GGA-PBEsol run on Cu4AlGa2BS8 in #5 (remark: doubtful: it relaxed to a cell whose proportions differ from the given one's by over 8%) finished: formation energy = -0.60 eV per atom
r²SCAN run on Co2Pt6Ni in #69, (010)-oriented surface, 16.8 Å film finished: density of states within about 0.2 eV of the Fermi level = 0.782 states/eV per atom, spin polarisation near the Fermi level = -53.90 %, largest spin moment on one atom = 2.276 μB
HSE06 run on Sc5Au4In in #123, (101)-oriented surface, 13.2 Å film finished: density of states within about 0.2 eV of the Fermi level = 0.422 states/eV per atom
r2SCAN+SOC run on In4AlPSb4 in #44, (100)-oriented surface, 6.7 Å film finished: ionization energy = 4.97 eV
GGA-PBEsol run on Ta3Nb2TiC6 in #2, neutral Ti antisite on the Ta site (Ti(Ta)) (site 2 of 2), 24-atom cell, from the pure elements finished: formation energy = -0.58 eV
r2SCAN+SOC run on AgCu8 in #148, (0001)-oriented surface, 6.3 Å film (remark: doubtful: it includes the strain energy of another functional's geometry) finished: surface energy = 1.60 J/m²
PET-OMat-S (machine-learned potential) run on Ta8NbV5 in #6 finished: transverse speed of sound in a polycrystal = 1.459 km/s, elastic Debye temperature = 193.3 K
AM05 run on Rh4Sn3As in #6, Pd-for-Rh substitution (Pd(Rh)) (next to 1 As, 2 Rh and 5 Sn), 1 in 16 finished: density of states within about 0.4 eV of the Fermi level = 0.413 states/eV per atom